Simulation summary

Hf4ZnInC2 (P-6m2), Ge dopant on an In site, substituted fraction x = 1/4 by DFT (LDA) (remark: doubtful: it includes the strain energy of another functional's geometry) => substitution energy -0.4 eV